First-principles data

ditungsten carbide in P3̄1m, dissolved Mg, rich limits from the elemental reference phases or the onset of spontaneous vacancy formation, neglecting secondary compound phases / RPBE on r2SCAN geometries (remark: the same calculation in r2SCAN missed its lab check) / activation energy for W-vacancy-mediated diffusion at equilibrium under W-rich conditions, referenced to the most stable site: 4.50 eV / activation energy for W-vacancy-mediated diffusion at equilibrium under C-rich conditions, referenced to the most stable site: 4.45 eV